DFT results

* LiMgGa2 (No. 10): GGA-PBEsol DOS within ~0.4 eV of E_F 0.310 states/eV per atom